First-principles data

Compound, Theory, Hirshfeld stockholder charge on the first product's gallium atom [e], Newly formed N–H bond distance in product 2 [Å], BO_Mayer(N–H) of the new bond in product 2, Hirshfeld (stockholder) charge on the second product's N atom [e]
"Ga(C₂H₅)₃ + NH₂ → Ga(C₂H₄)(C₂H₅)₂ + NH₃ (abstraction, gas phase)", ωB97X-D3(BJ), 0.42, 1.01, 1.00, -0.33